the third transition state in the aqueous cleavage of the Si-H bond of Si(OH)3-H by water (helped by NH3), 3 further explicit waters, etchant at 1 mol/L, associative path; at this point: H transfer by B3LYP-D4/C-PCM → Si–H distance to the leaving group 3.327 Å, unsigned wavenumber of the imaginary mode 1176 1/cm